First-principles data

DFT-PBEsol run on monoclinic Ti5Nb in #8 (remark: doubtful: it includes the strain energy of another functional's geometry) finished: formation energy = 0.06 eV per atom
revPBE run on WMoCo3Ni3 in P3m1, 2 + 2 superlattice (remark: doubtful: it includes the strain energy of another functional's geometry) finished: formation energy = -0.05 eV per atom
revPBE+D3(BJ) run on Bi2S3, sheet (remark: doubtful: it includes the strain energy of another functional's geometry) finished: formation energy = -0.45 eV per atom
MACE-MPA-0 (machine-learned potential) run on orthorhombic SrSeS in #67, 2/2 superlattice finished: formation energy = -1.27 eV per atom
r2SCAN+D3(BJ) run on InBiPBr, sheet (remark: doubtful: it includes the strain energy of another functional's geometry) finished: formation energy = -0.27 eV per atom
LAK run on Hf2TiSnC2O2 in Pm, 2 + 2 superlattice (remark: doubtful: it includes the strain energy of another functional's geometry) finished: formation energy = -1.42 eV per atom
DFT (LDA) run on AgAuNi2Pd2Sn2 in P3m1, 2 + 2 superlattice (remark: doubtful: it includes the strain energy of another functional's geometry) finished: formation energy = -0.02 eV per atom
DFT-r2SCAN run on rhombohedral BiAlO3 in #160 (remark: doubtful: it includes the strain energy of another functional's geometry) finished: formation energy = -2.33 eV per atom
SevenNet-l3i5 (machine-learned potential) run on rhombohedral KLiTa2O6 in #146 finished: formation energy = -2.64 eV per atom
SCAN run on InAlSb2 in R3m (remark: doubtful: it includes the strain energy of another functional's geometry) finished: formation energy = -0.18 eV per atom
r2SCAN+D3(BJ) run on GaSe, sheet finished: formation energy = -0.63 eV per atom
vdW-DF-cx run on rhombohedral PdBrCl in #166, 2/2 superlattice finished: formation energy = -0.48 eV per atom